formula; system; method; Ge-O Wiberg bond order (bond to the leaving group); intrinsic atomic orbital charge on the central Ge [e]; intrinsic atomic orbital charge on the leaving O [e]
third transition state in the aqueous cleavage of the Ge-O bond of Ge(OH)3-OH by HF2⁻; "3 further explicit waters, etchant at 1 mol/L, associative path; at this point: Ge-O breaks"; ωB97M-V/SMD//B3LYP-D4; 0.09; 1.80; -0.81